First-principles data

SnHgS<sub>2</sub> (R-3m, no. 166)
functional: r2SCAN meta-GGA
lattice parameter a: 3.659 Å
length of lattice vector c: 27.40 Å
ρ<sub>calc</sub>: 6.013 g/cm3
mean nearest-neighbour (NN) spacing: 2.846 Å

KMgZnBO<sub>3</sub>Br<sub>2</sub> (R3, no. 146)
functional: r2SCAN+D3(BJ)
remark: doubtful: it includes the strain energy of another functional's geometry
formation enthalpy: -2.26 eV/atom

Cs<sub>2</sub>MoBr<sub>5</sub> (P4/mmm, no. 123)
functional: HSE06 hybrid DFT
remark: not the ground state; without LO-TO splitting
maximum zone-center phonon frequency (no LO-TO splitting): 220 1/cm

TaNiSi4 (R-3m)
functional: MS0
volume per atom: 14.6 A^3/atom